DFT results

Within v2-sregTM, an iodine atom occupying a sulfur lattice site (site 1 of 2) in 4Hb-TaS2 in P63/mmc (1 in every 24 substituted) is found to have a density of states within about 0.4 eV of the Fermi level of 0.542 states/eV per atom.
Within LDA, a neutral La vacancy (next to 8 Cu and 4 Ge) in La2Cu3Ge in Fmmm (36-atom cell) is found to have a density of states within about 0.4 eV of the Fermi level of 0.671 states/eV per atom.
A neutral hydrogen interstitial in Ca2 N2 Rh1 in I4/mmm (cell size N_atoms = 25) was studied in HISS (remark: doubtful: the cells may be in different spin or electronic states, so their differences needn't come from the stated change), where its density of states within about 0.4 eV of the Fermi level equals 0.324 states/eV per atom.
Within v2-sregTM, a neutral Pt vacancy in PtAl4Si in R-3m (24-atom cell) is found to have a density of states within about 0.4 eV of the Fermi level of 0.317 states/eV per atom.
Au8 Ga2 Mg1 in P-1 was studied in r²SCAN+SOC, where its density of states within about 0.4 eV of the Fermi level equals 0.254 states/eV per atom.
Within LDA, a germanium atom occupying a carbon lattice site (site 6 of 7) in C7 Nb3 Ta2 V2 in R3m (14.3% Ge substitution) is found to have a density of states within about 0.4 eV of the Fermi level of 0.469 states/eV per atom.
A neutral carbon vacancy (next to 6 Hf) in C2 Hf3 N2 Ti1 in P4/mmm (cell size N_atoms = 32) was studied in PBEsol, where its density of states within about 0.4 eV of the Fermi level equals 0.322 states/eV per atom.
B1 Nb1 Pt1 in Cmcm was studied in PBEsol, where its density of states within about 0.4 eV of the Fermi level equals 0.405 states/eV per atom.